Ta2V3W in R-3m, -2% biaxial strain in the (11-20) plane by LDA → calculated band-gap energy 0.00 eV
MoW3O12 in I4mm, +2% biaxial strain parallel to (110), zero out-of-plane strain by PET-MAD-S 1.6 (machine-learned potential) → strain energy 8.879 meV atom⁻¹, avg. in-plane stress (+ = tension) 4.867 GPa